First-principles data

crystal  symmetry  system  theory  remark  result
bare Mo(110)  -  band of the Pt-C stretch of CH3 bonded to two Mo and Pt (mixed with the Pt-C stretch of CH3 bonded to Pt; one mode per cell) at the reacting site after the step Pt(MeCp)Me3 → Pt(MeCp)Me2* + Me*, 1.1 nm² cell  DFT-PBEsol  other bonds also changed, which the equation doesn't show; the product may have lower forms  mean length of the stretching bonds 2.088 Å
amorphous SiOₓ with x = 1.75 (modelled as Si40O70)  -  reaction Si-O + HCl → Si-Cl + H-O of one molecule with one Si-O bond, at one 1.65 Å bond picked for a low transition state, with the attacked Si bonded to 3 O and 1 Si, and the leaving O to 2 Si at an angle of 135° to the bond  PBE0-D3(BJ) on r²SCAN+rVV10 geometries  barely checked against measurements; the glass is a bond-switching model; probably about 0.2 eV too low, to judge by coupled cluster on molecules  transition-state energy (relative to the free gas and the empty glass) 0.28 eV; activation barrier (from the molecule's lowest state beside the bond) 0.58 eV
HiPr-amd adsorbed on Al-terminated Ni2Al3(10-11)  -  HiPr-amd: N,N'-diisopropylacetamidine  rev-vdW-DF2  this method missed its lab check on binding energies  harmonic free energy of adsorption at 10 Pa (200 °C) -0.66 eV; harmonic free energy of adsorption at 10 Pa (300 °C) -0.32 eV; harmonic free energy of adsorption at 10 Pa (400 °C) 0.02 eV
bare Ru(0001)  -  band of the antisymmetric W-F stretch of F bonded to Ru and W (one mode per cell) at the reacting site before the step WF4* → WF3* + F* (earlier: WF6 dissociates at its bond to F, then the fragment gives F to the face), 1.0 nm² cell  rev-vdW-DF2  -  mean length of the stretching bonds 1.953 Å
Si on S's site in free-standing monolayer 1T-ZrS2  -  -  DFT-HSE06  a further charge may be stable; a charge is only barely stable  most stable charge with Fermi level in mid gap 2 e; highest stable charge 2 e; lowest stable charge -2 e
a-InGaZnO (In:Ga:Zn = 2:1:1)  -  O atom (bonded to 1 In and 2 Ga; 3.27 Å from the defect) at interstitial H (charge -1; as a hydroxyl; nearest metals Ga at 2.4 Å, In at 2.5 Å, Ga at 2.7 Å, Zn at 2.7 Å and In at 2.7 Å)  LAK on r²SCAN geometries  such values missed their lab check; a learned potential made the glass; metals trap two of the electrons, and in HSE06 such forms are almost never as stable as charge +1; includes a lasting rearrangement of the glass  quadrupole coupling C_Q of ¹⁷O 3.90 MHz
wurtzite zinc oxide  P6_3mc  Cu incorporated on the Zn sublattice, q = +1, S = 2/2, without phonon–carrier scattering, orientational average  r²SCAN + T-matrix and Boltzmann transport  this method missed its lab check on dopants that give free carriers; the defect's scattering is probably a little low; leaves out scattering by the defect's spin or reorientation; the change in the bonds probably reaches beyond the atoms calculated; sensitive to a small gap between the defect's levels  threshold defect concentration (lowering the lattice thermal conductivity at 300 K by 10%) 4.6e+19 cm⁻³; threshold defect concentration (lowering the lattice thermal conductivity at 300 K by 50%) 6.4e+20 cm⁻³
iridium oxide  P4_2/mnm  rutile type, shear system (001)[010], other stress components held at zero  DFT-r2SCAN  this method missed its lab check; run without spin, though a magnetic state lies lower at the highest stress  ideal shear strength (first peak of the true stress) 38.7 GPa; ratio of the ideal strength to the shear modulus 0.331
amorphous oxide of In and Zn in the atomic ratio 1:3  -  In atom (bonded to 5 O; 2.60 Å from the defect) at interstitial H (charge +1; as a hydroxyl; nearest metals Zn at 2.3 Å, Zn at 2.4 Å, In at 2.6 Å, In at 2.8 Å and In at 2.9 Å)  DFT-r2SCAN  such values missed their lab check, which had only other elements; a learned potential made the glass  quadrupole coupling C_Q of ¹¹⁵In -210 MHz; field-gradient asymmetry η 0.82
amorphous Al2O3 layer between (110)-oriented molybdenum electrodes with an additional 6.2 oxygen atoms per square nanometre  -  O vacancy (3.7 Å into the amorphous Al2O3 from the electrode's outer plane; nearest its centre are Al at 1.7 Å, Al at 1.8 Å and Al at 1.9 Å) in a stack  PBEsol on r²SCAN geometries  atoms' shifts narrowly missed their lab check; one small model of the interface; the stack has a lower, rebuilt form  initial-state Al 2p binding-energy shift caused by the defect (one atom 1.7 Å from the defect's centre) -0.08 eV; initial-state Al 2p binding-energy shift caused by the defect (one atom 1.8 Å from the defect's centre) 0.01 eV; initial-state Al 2p binding-energy shift caused by the defect (one atom 1.9 Å from the defect's centre) 0.11 eV; initial-state Al 2p binding-energy shift caused by the defect (one atom 2.5 Å from the defect's centre) -0.01 eV; initial-state O 1s binding-energy shift caused by the defect (one atom 2.5 Å from the defect's centre, the lower in value of 2 sorts there) 0.14 eV; initial-state O 1s binding-energy shift caused by the defect (one atom 2.5 Å from the defect's centre, the higher in value of 2 sorts there) 0.29 eV
reaction Ni(CH2CHCH2)Cp(g) + 8 HCOOH(g) → Ni(s) + 16 CO(g) + 13 H2(g)  -  -  r²SCAN+rVV10//rev-vdW-DF2  this method missed its lab check, putting depositions too far uphill  electronic reaction energy 20.19 eV; reaction free energy with each gas at 1 bar (200 °C) 3.73 eV; reaction free energy with each gas at 1 bar (300 °C) 0.99 eV; reaction free energy with each gas at 1 bar (400 °C) -1.77 eV
diamond cubic Si  Fd-3m  Au on Si's site next to interstitial Na, charge -1, spin 1/2, about C1 symmetry, nucleus: Si with 4 Si at 2.35 to 2.36 Å, 3.83 Å from the atom with the most spin  DD-PBE0 on HSE06 geometries  -  net spin on the atom (in its Voronoi cell) 0.027 electrons
reaction NiH(tmeda)Cl* → Ni(tmeda)Cl* + H* on Al-terminated NiAl(100)  -  tmeda: tetramethylethylenediamine  optB88-vdW//rev-vdW-DF2  the same calculation in rev-vdW-DF2 missed its lab check  activation barrier from the adsorbed reactant 0.48 eV
amorphous Ga-Zn oxide (Ga:Zn = 1:1)  -  Zn atom (bonded to 5 O; to 6 O without the defect; 3.69 Å from the defect) at an O vacancy holding two H (charge +2; as one H on metal and a hydroxyl; the missing O was bonded to 2 Ga and 1 Zn; nearest metals Ga at 1.7 Å, Ga at 1.9 Å, Zn at 2.3 Å, Zn at 2.7 Å and Ga at 3.4 Å)  DFT-r2SCAN  not checked against measurements; a learned potential made the glass; without the cell's charged background, about 0.2 eV higher per unit of positive charge; with the core hole its sign may differ  initial-state Zn 1s binding-energy shift (relative to its element's mean in the defect-free film) -0.18 eV; initial-state Zn 1s binding-energy shift (relative to the same atom without the defect) 0.45 eV
β-Si3N4 (10-10) surface without adsorbates  -  Cl atom (bonded to Hf; one of 2 alike) of intact adsorbed HfCl4, adsorption density 0.76 nm⁻²  r²SCAN ΔSCF on r²SCAN+rVV10 geometries  its lab check passed, but had no case like this; partly dissociated, with a bond stretched by over 18%; at best metastable, as a reacted form is lower  core-level Cl 2p3/2 binding energy (from the vacuum level of the adsorbate-free surface, calibrated to one measured line) 205.09 eV
CH3N(CH)CH on the (111) surface of platinum  -  -  rev-vdW-DF2  this method missed its lab check  formation energy (against CH4(g), NH3(g) and H2(g)) 2.67 eV
rhenium  P6_3/mmc  freestanding 1.05 nm thick membrane with (10-11) surface orientation, made, slab of 10 atomic layers cleaved to leave Re 0.35 Å above the underlying plane on each face  PBEsol on rescaled r²SCAN geometries  this method missed its lab check on elements' work functions  work function 5.06 eV
alpha-gallium nitride  -  Ca incorporated on the Ga sublattice paired with Cd incorporated on the Ga sublattice, lowest-energy configuration for each charge state  HSEsol  not checked against measurements  relaxation volume (charge -1, Fermi level at the valence band top) 18.6 Å³; relaxation volume (charge -1, Fermi level at the conduction band bottom) 12.7 Å³; slope of the formation energy with tensile biaxial strain in the (001) plane (charge -1, Fermi level at the valence band top) -407 meV/%; slope of the formation energy with tensile strain under uniaxial stress along [100] (charge -1, Fermi level at the valence band top, minimum over orientations) -138 meV/%; slope of the formation energy with tensile strain under uniaxial stress along [100] (charge -1, Fermi level at the valence band top, maximum over orientations) -136 meV/%
zinc blende cadmium telluride  F-43m  Pd incorporated on the Cd sublattice, M_tot = 2 μ_B at q = 0, M_tot = 1 μ_B at q = -1  DFT-r2SCAN  such barriers missed their lab check, and real ones can be far lower  Marcus capture barrier (electron capture at charge 0) 0.19 eV; Marcus capture barrier (hole capture at charge -1) 0.38 eV
non-polar orthorhombic (Pbcn) Hf0.5Zr0.5O2 with Sc on 9.38% of the cation sites and V on 9.38% of the cation sites  -  stress-free, one quasi-random Hf13Zr13Sc3V3O64 cell  r²SCAN+rVV10  not checked against measurements  energy relative to the polar Pca21 phase 40.9 meV per formula unit
titanium  P6_3/mmc  He in an interstitial position, most stable position, He coordination: 3 Ti  DFT-r2SCAN  -  Bader charge of He -0.23 e; Bader volume of He 4.4 Å³
V_S + H near the interface of amorphous Al2O3 on single-layer MoS2  -  interface 1, 1.5 Å deep in the monolayer MoS2  HSE06+D3(BJ)  one site in one model; this method missed its lab check  isotropic Mo-95 hyperfine coupling of the atom with the most spin (charge state -2) 58.8 MHz
initially bare Cu(111), then modified (added H: 13.7 per nm²)  -  recoil ejection of CuH from the surface, kick along the outward normal to the group CuH as a whole with ligands that it shared with its neighbours, which has 9 Cu-Cu, 2 Cu-H and 2 H-Cu bonds to the surface and whose Cu lies 0.79 Å below the highest atom, 0.66 nm² cell at 0 K  r²SCAN molecular dynamics  this method missed its lab check on differences between elements' cohesive energies; it passes close to another atom  threshold recoil energy (at which the Cu leaves as Cu) 5.53 eV
sublimation 1/2 Zr2(C6H15NSi)2(NMe2)4(s) → ZrC10H27N3Si(g) (C6H15NSi has SMILES CC[Si]([N-2])(CC)CC)  -  P21/c molecular solid, 2 f.u. in each primitive cell, hypothetical packing borrowed from the analogous titanium compound  PBE0-D4//rev-vdW-DF2  the same calculation in rev-vdW-DF2 missed its lab check on differences between like compounds  static sublimation energy (no vibrations) 303.1 kJ/mol; sublimation enthalpy at 298 K 300.7 kJ/mol
gas-phase proton-transfer reaction SiH2Cl2 + CH3SH → SiH2ClSCH3 + HCl  -  -  ωB97X-D3(BJ)  -  Si-S distance (new bond in the first product) 2.10 Å; Si-S Mayer bond order (new bond in the first product) 1.20; Hirshfeld charge on the Si in the first product 0.30 e; H-Cl distance (new bond in the second product) 1.28 Å; H-Cl Mayer bond order (new bond in the second product) 0.99
hafnon (hafnium silicate)  -  B incorporated on the Si sublattice paired with N incorporated on the O sublattice, lowest-energy configuration for each charge state  DD-r²SCAN  the pair may not be bound; not checked against measurements  relaxation volume (charge -2, Fermi level at the valence band top) -1.9 Å³; relaxation volume (charge -2, Fermi level at the conduction band bottom) -9.7 Å³; slope of the formation energy with tensile biaxial strain in the (001) plane (charge -2, Fermi level at the valence band top) 36 meV/%; slope of the formation energy with tensile strain under uniaxial stress along [100] (charge -2, Fermi level at the valence band top, minimum over orientations) 15 meV/%; slope of the formation energy with tensile strain under uniaxial stress along [100] (charge -2, Fermi level at the valence band top, maximum over orientations) 19 meV/%
fluorinated anatase TiO2(101) at an F density of 10.3 per nm²  -  reaction Ti* + 4 F* + H2(g) → Ti vacancy + TiHF3(g) + HF(g) at a top Ti atom (originally bonded to 4 O and 2 F), 1.16 nm² slab cell  rev-vdW-DF2//r²SCAN+rVV10  r2SCAN+rVV10 missed its lab check on which materials etch  overall reaction energy per atom removed 4.87 eV
Mg3CdTe4  P-43m  interstitial Cl, an ordered alloy  DFT-HSE06  a lower state may be missing; a further charge may be stable; this method missed its lab check  lowest stable charge -1 e
gas-phase dissociative electron attachment e⁻ + TeCl(NHtBu) → TeCl + NHtBu⁻  -  -  CCSD(T)//ωB97X-D3(BJ)  not checked against measurements  thermochemical threshold energy at 0 K 1.48 eV
reaction H2* → 2 H* on Al-terminated θ-CuAl2(001) precovered with 4.8 N(CH3)2 per nm²  -  slab cell with a surface area of 1.46 nm²  harmonic transition-state theory on rev-vdW-DF2  this method missed its lab check on clean surfaces' barriers; the surface itself rearranges; the search may have missed a lower arrangement of the layer  log10 of the forward rate constant in s⁻¹ (200 °C) 1.4; log10 of the forward rate constant in s⁻¹ (300 °C) 2.8; log10 of the forward rate constant in s⁻¹ (400 °C) 3.9; log10 of the backward rate constant in s⁻¹ (300 °C, per site at unit coverages) 5.8; log10 of the reaction probability per collision from the gas (300 °C, if the layer doesn't block it) -9.1
amorphous HfAl2O5  -  reaction Al-O + H2 → Al-H + H-O of one molecule with one Al-O bond, at one 1.73 Å bond picked for a low product, with the attacked Al bonded to 4 O, and the leaving O to 3 Al at angles of 116° and 125° to the bond  rev-vdW-DF2 on r²SCAN+rVV10 geometries  not checked against measurements; a learned potential made the glass; the search is unsure in glasses with a metal  energy of the molecule beside the bond before it reacts (relative to the free gas and the empty glass) 0.57 eV
corundum (alumina)  -  Ag incorporated on the Al sublattice, M_tot = 2 μ_B at q = 0, M_tot = 1 μ_B at q = -1  HISS  the carrier changes its orbital on the way; such barriers missed their lab check, and real ones can be far lower  classical capture barrier from the configuration-coordinate curves (hole capture at charge -1) 1.05 eV; Marcus capture barrier (hole capture at charge -1) 0.78 eV